| Formula | Symmetry | Functional | Transverse sound velocity v_t of the polycrystalline aggregate [km s⁻¹] | Elastic Debye temperature θ_D [K] | measured |
|---|---|---|---|---|---|
| ScAlGa2O6 | R3 | MACE-MPA-0 (machine-learned potential) | 4.112 | 632.2 | - |
| Co4AlSiO8 | F-43m | MACE-MPA-0 (machine-learned potential) | 3.314 | 514.5 | - |
| NaLi3Ge8N12 | Cm | PET-OMat-S (machine-learned potential) | 4.223 | 612.3 | - |
| RuRh3 | Pm-3m | PBEsol+D3(BJ)-ATM | 3.961 | 553.3 | Rh0.75Ru0.25 (alloy, Fm-3m): Debye temperature = 396.9 K (calorimetric, from 1.4 to 4.2 K data, low-temperature specific heat) |
| AlGaIn2O6 | R3 | MACE-MPA-0 (machine-learned potential) | 3.571 | 533.4 | - |
| Ca2CdC3N6 | C2/m | MACE-MPA-0 (machine-learned potential) | 2.801 | 384.5 | - |
| Ta7NbC2N2 | Pm | PET-OMat-S (machine-learned potential) | 2.717 | 377.4 | - |
| CoNiB2 | Amm2 | DFT (PBE) | 4.232 | 705.2 | - |
| Ti2NbVO8 | C222 | PET-OMat-S (machine-learned potential) | 3.227 | 469.1 | - |
| CaY2Se4 | P2/m | DFT (PBEsol) | 2.534 | 277.1 | - |
| MgMn6SnGe5 | P-6m2 | PET-OMat-S (machine-learned potential) | 3.072 | 412.8 | - |
| BaFeNiAl9 | P-6m2 | PET-OMat-S (machine-learned potential) | 3.907 | 488.5 | - |
| CdInGaSe4 | I-4 | DFT (PBE) | 1.797 | 194.7 | - |
| Fe3Ru | Pm-3m | PET-OMat-S (machine-learned potential) | 3.287 | 478.0 | - |
| Ba3Al3SiGe2 | R32 | MACE-MPA-0 (machine-learned potential) | 2.599 | 281.1 | - |
| YInAlGaO6 | R3 | DFT (PBEsol) | 3.668 | 552.6 | - |
| Sc4InGa2AlN8 | Cm | PET-MAD-S 1.6+D3(BJ) (machine-learned potential) | 4.821 | 727.8 | - |
| Al2InGa3As2N4 | P1 | PET-MAD-S 1.6 (machine-learned potential) | 3.613 | 487.9 | - |
| YScInAlN4 | Pm | PET-MAD-S 1.6 (machine-learned potential) | 4.353 | 634.8 | - |
| Pd4Si3Ge | Pm | MACE-MPA-0 (machine-learned potential) | 2.624 | 353.9 | - |
| YGaO3 | R3c | SevenNet-l3i5 (machine-learned potential) | 3.248 | 474.5 | - |
| Hf3ZrSi4C8 | Cm | PET-MAD-S 1.6 (machine-learned potential) | 2.936 | 421.2 | - |
| AlGa2Nb3N8 | Pm | SevenNet-l3i5 (machine-learned potential) | 2.603 | 356.9 | - |
| H2Zn4AsPO10 | P1 | MACE-MPA-0 (machine-learned potential) | 2.578 | 375.4 | - |